First-principles data

## monoclinic Cu2Au7Ga2 (C2/m, no. 12)
DFT (r2SCAN) results
unscreened plasma energy of free electrons: 6.16 eV
least unscreened plasma energy over polarisations: 5.89 eV
plasmonic quality −ε1/ε2 at 633 nm: 1.5
sunlight absorbed by an opaque piece: 24 %
daylight through a 10 nm film: 35 %
width of hyperbolic range: 0.00 eV

## hexagonal Mn4ZnC2P (P-6m2, no. 187)
DFT (r2SCAN) results
unscreened plasma energy of free electrons: 2.40 eV
least unscreened plasma energy over polarisations: 1.79 eV
lowest plasmon: 15.90 eV
sunlight absorbed by an opaque piece: 46 %
daylight through a 10 nm film: 20 %
width of hyperbolic range: 0.00 eV

## tetragonal Fe7Zn (I4/mmm, no. 139)
DFT (r2SCAN) results
unscreened plasma energy of free electrons: 5.01 eV
least unscreened plasma energy over polarisations: 4.88 eV
lowest plasmon: 15.82 eV
plasmonic quality −ε1/ε2 at 633 nm: 0.18
sunlight absorbed by an opaque piece: 37 %
daylight through a 10 nm film: 27 %

## orthorhombic Fe2NiIr (Cmmm, no. 65)
DFT (r2SCAN) results
unscreened plasma energy of free electrons: 3.73 eV
least unscreened plasma energy over polarisations: 2.78 eV
lowest plasmon: 22.66 eV
plasmonic quality −ε1/ε2 at 633 nm: 0.00
sunlight absorbed by an opaque piece: 35 %
daylight through a 10 nm film: 11 %

## orthorhombic Sr3Pd2Au9 (Immm, no. 71)
DFT (r2SCAN) results
unscreened plasma energy of free electrons: 4.07 eV
least unscreened plasma energy over polarisations: 3.37 eV
plasmonic quality −ε1/ε2 at 633 nm: 0.21
sunlight absorbed by an opaque piece: 43 %
daylight through a 10 nm film: 35 %
width of hyperbolic range: 0.00 eV

## TbAgSn (P63mc)
DFT (r2SCAN) results
unscreened plasma energy of free electrons: 1.86 eV
least unscreened plasma energy over polarisations: 1.29 eV
lowest plasmon: 13.05 eV
sunlight absorbed by an opaque piece: 50 %
daylight through a 10 nm film: 18 %
width of hyperbolic range: 0.01 eV

## orthorhombic La2RhSi3 (Fmmm, no. 69)
DFT (r2SCAN) results
unscreened plasma energy of free electrons: 1.87 eV
least unscreened plasma energy over polarisations: 1.67 eV
lowest plasmon: 14.06 eV
sunlight absorbed by an opaque piece: 51 %
daylight through a 10 nm film: 25 %
width of hyperbolic range: 0.00 eV

## tetragonal La2PdAu3Sn4 (P-4m2, no. 115)
DFT (r2SCAN) results
unscreened plasma energy of free electrons: 4.39 eV
least unscreened plasma energy over polarisations: 3.34 eV
lowest plasmon: 11.92 eV
plasmonic quality −ε1/ε2 at 633 nm: 0.13
sunlight absorbed by an opaque piece: 42 %
daylight through a 10 nm film: 26 %

## tetragonal La2AgGa3Al4 (P-4m2, no. 115)
DFT (r2SCAN) results
unscreened plasma energy of free electrons: 2.70 eV
least unscreened plasma energy over polarisations: 1.81 eV
lowest plasmon: 13.30 eV
plasmonic quality −ε1/ε2 at 633 nm: 0.06
sunlight absorbed by an opaque piece: 38 %
daylight through a 10 nm film: 17 %

## tetragonal Au4Al (I4/m, no. 87)
DFT (r2SCAN) results
unscreened plasma energy of free electrons: 7.69 eV
least unscreened plasma energy over polarisations: 7.47 eV
plasmonic quality −ε1/ε2 at 633 nm: 1.4
sunlight absorbed by an opaque piece: 23 %
daylight through a 10 nm film: 35 %
width of hyperbolic range: 0.00 eV

## tetragonal CoRu2Ga3 (P4/mmm, no. 123)
DFT (r2SCAN) results
unscreened plasma energy of free electrons: 4.94 eV
lowest plasmon: 20.37 eV
plasmonic quality −ε1/ε2 at 633 nm: 0.05
sunlight absorbed by an opaque piece: 43 %
daylight through a 10 nm film: 38 %
mean interband ε2 from 800 to 2500 nm: 25

## TiMoPt2 (P4/mmm)
DFT (r2SCAN) results
unscreened plasma energy of free electrons: 5.64 eV
least unscreened plasma energy over polarisations: 5.35 eV
lowest plasmon: 12.81 eV
sunlight absorbed by an opaque piece: 37 %
daylight through a 10 nm film: 13 %
width of hyperbolic range: 0.00 eV